{"compound": "(101) face of α-cristobalite (SiO2) bearing 4.9 single silanols (≡Si–OH) per square nanometre", "system": "reaction Si-O-H* + SiH3(NiPr2) → Si-O-SiH3* + HNiPr2 (next cycle's ligand exchange; following O-H* + SiCl4 → O-SiCl3* + HCl and then O-SiCl3* + H2O → O-SiCl2(OH)* + HCl and then O-SiCl2(OH)* + H2O → O-SiCl(OH)2* + HCl and then O-SiCl(OH)2* + H2O → O-Si(OH)3* + HCl; the grafted Si is bonded to one O of the surface), cell area 1.63 nm²", "method": "r2SCAN+rVV10", "remark": "this method missed its lab check on barriers; a higher saddle may lie on the way; a lower path may exist; the saddle covers only part of the step", "barrier height ΔE‡ referenced to the adsorbed reactant state [eV]": 0.40, "energy of the activated complex with the isolated reactants taken as zero [eV]": -0.50, "overall barrier Eb (biggest climb from any state to a downstream state, up to and including desorption) [eV]": 0.40}
{"compound": "Si(100)(2×1)-Cl, one Cl atop each dimer atom", "system": "etch step (*Si)2SiCl2 + Br(g) → (*Si)SiBrCl2 + *Si• (Br• breaking the Si-Si back bond; once the site has reacted with 1 Cl2), 1.18 nm² supercell", "method": "r2SCAN+rVV10", "remark": "this method missed its lab check on barriers; includes the strain of a crowded layer; semilocal DFT tends to lower or remove radicals' barriers; the path was followed in a higher electronic state", "intrinsic barrier from the adsorbed state [eV]": 0.09, "reverse reaction barrier [eV]": 1.73}